DFT results

With optB88-vdW//r²SCAN+rVV10, we obtain for the reaction Ru(dmbd)(CO)3 → Ru(dmbd)(CO)2* + CO* (Ru(dmbd)(CO)3 = tricarbonyl(2,3-dimethylbutadiene)ruthenium) at a full inhibitor layer of bis(dimethylamino)dimethylsilane (bound by SiMe2(NMe2)2 → SiC6H17N2* + ½ H2; 1.9 per nm²) on bare Ru(0001) slab (1.57 nm² surface unit cell) (remark: not checked against measurements; the inhibitors move aside, over an unknown barrier) a reaction energy to the adsorbed products, relative to the separated reactants of -1.74 eV.
Calculations on the surface reaction MoOI_ads → MoI_ads + O_ads on single-crystal Mo(321) with rev-vdW-DF2 (remark: this method puts whole depositions too far uphill) yield a ΔE_rxn (species adsorbed separately) of 0.06 eV.